First-principles data

Cd1 Hg1 S1 Se1 (P3m1), +2% biaxial strain parallel to (0001)
functional: MACE-MPA-0 (machine-learned potential)
remark: without LO-TO splitting
top zone-centre optical mode: 216 cm-1

B2 CuPd, +1% biaxial strain parallel to (001)
functional: MEAM (force field)
remark: without LO-TO splitting
top zone-centre optical mode: 177 cm-1